As measured, SnO2 (P42/mnm) has a band gap of 3.6 eV (tetragonal). Calculations on rutile SnO2 with LAK yield a calculated bandgap of 2.06 eV.
Calculations on intermetallic Ta3Al5 [Pmmm] (-1.2% (010) biaxial strain) with LAK yield a density of electronic states g(E) within roughly 0.2 eV on either side of the Fermi level of 0.449 states/eV per atom.